amorphous SiO$_2$ with 4.1 OH per 100 Å² of surface, reaction O-H* + Hf(OtBu)4 → O-Hf(OtBu)3* + tBuOH (Hf(OtBu)4 = tetrakis(tert-butoxo)hafnium) at a full inhibitor layer of butylphosphonic acid (bound by BuPO3H2 + OH* → PC4H10O3* + H2O; 3.4 per nm²), surface cell area 1.45 nm², p = 10 Pa by transition-state theory on rev-vdW-DF2//r2SCAN+rVV10 (remark: not checked against measurements; crowded by its periodic images; from a constrained structure, not a true saddle; one patch of a glass that a learned potential made; other bonds change too; the final products' energy is unknown; the slab has a lower form; with estimated vibrations) -> log10 of the net rate per site in s⁻¹ at 150 °C, ignoring competing reactions -85.6, log10 of the net rate per site in s⁻¹ at 250 °C, ignoring competing reactions -70.9, log10 of the net rate per site in s⁻¹ at 350 °C, ignoring competing reactions -60.8